At the DFT (PBEsol) level, ordered Hf0.25Zr0.25Ti0.5N in Pmmm ((010) in-plane biaxial strain of +1.6%, no out-of-plane cell relaxation) shows a density of states within about 0.2 eV of the Fermi energy of 0.409 states/eV per atom, a strain-induced change in total energy of 11.93 meV atom⁻¹ and a mean in-plane stress (negative in compression) of 10.40 GPa.
According to PBE+U, F5 Mn3 O1 in C2/m has a magnetization M of 1.56 μB per atom.
According to SCAN, ordered PbS0.5Te0.5 in P3m1 has a heat of formation of -0.45 eV atom⁻¹.
According to GW (G₀W₀@PBE), calcite-type scandium borate has a theoretical direct band gap of 6.934 eV.
At the revPBE level, Zr3MoC4 in C2/m (+4.5% uniaxial strain along [001], other dimensions held) shows a density of states within about 0.2 eV of the Fermi energy of 0.374 states/eV per atom.
According to PBE0, ordered Mg0.5Cd0.5Te in I-42d (uniaxial strain ∥ [001]: +1%) has a theoretical E_g of 3.02 eV.
According to PET-OMAD-S (machine-learned potential), B1 Ga3 In2 N6 in P3m1 has a heat of formation of -0.23 eV atom⁻¹.
According to DFT (PBE), Mg1 O6 Pb2 Te1 in P4/mmm (P4/mmm chemical order, 33% hetero-pairs) has a total energy with respect to the Fm-3m-ordered phase of 126.9 meV atom⁻¹.